Computed values

crystal, symmetry, method, mean density of states in a window of roughly ±0.2 eV centred on EF [states/eV per atom]
trigonal In2 Mg1 Pt3, "P-3m1, #164", LDA, 0.368
tetragonal Au1 Mo1 V2, "P4/nmm, #129", r2SCAN+D3(BJ), 0.736